According to PET-OMat-S (machine-learned potential), Sn2Fe5HfGe2 (Cm) (+1% (100) biaxial strain) has an energy relative to the unstrained cell of 2.154 meV/atom and a mean in-plane stress, positive in tension of 2.042 GPa.
According to r2SCAN, CdSnSiGeO7 (P1) (-2.4% uniaxial strain along [010]) has an energy relative to the unstrained cell of 3.113 meV/atom and a uniaxial stress, positive in tension of -3.153 GPa.